Calculated properties

LDA predicts that Rb2CaMgF6 (space group Fm-3m) has a mean electron mass of 0.47 m_e.
r2SCAN+SOC gives IrRh (space group R-3m, no. 166) a volume of 14.0 Å³/atom.
LDA gives Sn5S2Se3 (space group R-3m) a volume of 24.6 Å³/atom.
TASK predicts that Sc2Se2Te (space group Immm, no. 71) has a mean electron mass of 0.68 m_e.
PET-OMAD-S (machine-learned potential) gives Ga2IrRu (space group Fm-3m, no. 225) a shear modulus (Hill average) of 92.98 GPa, a Young's modulus (Hill average) of 243.9 GPa, an elastic constant C11 of 331.1 GPa, an elastic constant C12 of 158.2 GPa, an elastic constant C44 of 97.60 GPa and a Poisson's ratio (Hill average) of 0.312.
PBEsol+DMFT predicts that As4NiZr2 (space group P-4m2, no. 115) has a largest lasting moment of a d shell in the paramagnet of 0.004 μB, a largest instantaneous moment of a d shell of 0.968 μB and a mass enhancement of the quasiparticles of 1.043.
r2SCAN+SOC predicts that CuPtSn2Sr (space group I-4m2, no. 119) (constrained to the SrCuPtGe2 lattice) has a density of states within about 0.2 eV of the Fermi level of 0.412 states/eV per atom.
PET-OMAD-S (machine-learned potential) gives CuRhSi2Y (space group I-4m2, no. 119) an elastic constant C44 of 75.21 GPa, a Poisson's ratio (Hill average) of 0.312, a longitudinal speed of sound in a polycrystal of 5.660 km/s, a transverse speed of sound in a polycrystal of 2.961 km/s and an elastic Debye temperature of 393.8 K.